Simulation summary

With r²SCAN, we obtain for CrWB₂ (#109) an EFG Vzz (W) of -5.41 ×10²¹ V/m², a η of the EFG at W of 0.43, an EFG Vzz (Cr) of 1.06 ×10²¹ V/m², a η of the EFG at Cr of 0.15, an abs(CQ) for Cr of 3.85 MHz and a highest nuclear quadrupole resonance frequency of chromium of 1.93 MHz.

Calculations on TcTlLiF₆ (#163) with r²SCAN yield an EFG Vzz (Li) of -0.02 ×10²¹ V/m², a η of the EFG at Li of 0.00, an abs(CQ) for Li of 0.019 MHz, a highest nuclear quadrupole resonance frequency of lithium of 0.010 MHz, an EFG Vzz (Tl) of -8.93 ×10²¹ V/m² and a η of the EFG at Tl of 0.00.